Computed values

Compound, Symmetry, System, Theory, Remark, Result, lab value
K2NiF4, I4/mmm, -, HSE06 hybrid DFT, not the ground state, cell parameter a 4.039 angstrom; lattice constant c 13.13 angstrom; calculated density 3.300 g/cm^3; mean nearest-neighbour distance 2.194 angstrom; minimum atomic pair distance r_min 2.008 angstrom, "a = 4.006, c = 13.076 Å (K2NiF4 type, 298 K)"
Pt2SSe3, P3m1, -, r2SCAN+rVV10, -, cell parameter a 3.686 angstrom; lattice constant c 10.52 angstrom, -
hexagonal AlNi₂Ti, #194, "Al-site Tl, 1 out of 8", r2SCAN meta-GGA, -, cell parameter a 4.026 angstrom; lattice constant c 7.582 angstrom; avg. dopant–NN distance (6 neighbors) 2.524 angstrom; change in average atomic volume 1.928 %, -
cubic FeGa₃Sc, #221, -, r2SCAN meta-GGA, -, cell parameter a 6.111 angstrom, -